Computed values

Q: What does r2SCAN+rVV10 give for a full inhibitor layer of 3-hexyne (bound by hexyne → C6H9* + ½ H2) on clean (0001) surface of cobalt (3.4 molecules per nm² in a 1.47 nm² surface cell)?
A: The average C-Co bond length to the surface is 2.06 angstrom, the average Bader partial charge of the largest surface-bound fragment of a molecule is -0.87 e and the change in the surface-normal dipole moment per cell compared with the uninhibited surface, positive if its positive end is on the vacuum side is 1.46 e Å.